First-principles data

Crystal & Symmetry & Theory & Result \\
\hline
ScTiAsP & #129 & r2SCAN+rVV10 & shear modulus of elasticity 73 GPa; Young's modulus 181 GPa \\
Ta$_{2}$V$_{4}$O$_{15}$ & #85 & r2SCAN meta-GGA & shear modulus of elasticity 44 GPa; Young's modulus 99 GPa \\
Ca$_{2}$OTe & #129 & r2SCAN meta-GGA & shear modulus of elasticity 20 GPa; Young's modulus 54 GPa \\
LaLuB2O6 & P21/c & r2SCAN meta-GGA & shear modulus of elasticity 85 GPa; Young's modulus 218 GPa \\
ZnMo$_{2}$O$_{4}$ & #15 & r2SCAN+U & shear modulus of elasticity 57 GPa; Young's modulus 155 GPa \\
Zr$_{2}$GeO$_{6}$ & #15 & DFT (PBEsol) & shear modulus of elasticity 61 GPa; Young's modulus 167 GPa \\
Sc3SbTe & Pnma & DFT (PBEsol) & shear modulus of elasticity 42 GPa; Young's modulus 106 GPa \\
LiMg$_{4}$InO$_{6}$ & #65 & r2SCAN+rVV10 & shear modulus of elasticity 118 GPa; Young's modulus 285 GPa \\
Fe$_{5}$RhB$_{2}$O$_{12}$ & #11 & r2SCAN+U & shear modulus of elasticity 96 GPa; Young's modulus 249 GPa \\
Ni$_{2}$CuSi & #139 & r2SCAN meta-GGA & shear modulus of elasticity 58 GPa \\
Li4ThBi2Te & R-3m & r2SCAN+rVV10 & shear modulus of elasticity 23 GPa; Young's modulus 57 GPa \\
Ti19N20 & P-1 & r2SCAN meta-GGA & shear modulus of elasticity 197 GPa; Young's modulus 481 GPa \\
CuGeSbTe & #160 & r2SCAN+rVV10 & shear modulus of elasticity 24 GPa; Young's modulus 64 GPa \\
Ti$_{4}$PbC$_{3}$ & #194 & r2SCAN meta-GGA & shear modulus of elasticity 122 GPa; Young's modulus 296 GPa \\
RbLa$_{3}$Hf$_{4}$Ta$_{2}$Te$_{2}$O$_{24}$ & #147 & r2SCAN meta-GGA & shear modulus of elasticity 41 GPa; Young's modulus 107 GPa \\
ZrGe$_{2}$O$_{6}$ & #162 & r2SCAN meta-GGA & shear modulus of elasticity 126 GPa; Young's modulus 321 GPa \\